[r2SCAN+rVV10] (11-20)-plane 180° domain wall of wz-ZnO, armchair IDB, +2% biaxial strain in the c-plane (remark: not checked against measurements; small changes of the gap are unreliable): calculated band gap (of a single domain, on the supercell's k-mesh) = 1.2 eV, calculated band gap (with the walls, on the supercell's k-mesh) = 1.2 eV, ΔEv (relative to single domain) = 0.02 eV, ΔEc relative to a single domain = 0.02 eV
[HSE06 on r2SCAN+rVV10 geometries] orthorhombic HfO2 (space group Pbca, antipolar), epitaxial constraint: polar phase (001), biaxial strain -1%, orientation chosen by lowest energy for this phase (remark: not checked against measurements): calculated band gap = 6.1 eV